Bi2Se3 (bismuth selenide) (R-3m, rhombohedral), tetradymite structure
functional: r²SCAN+rVV10
QTAIM atomic charge of Se surrounded by 3 Bi: -0.65 e
QTAIM atomic charge of Bi surrounded by 6 Se: 1.10 e
QTAIM atomic charge of Se surrounded by 6 Bi: -0.89 e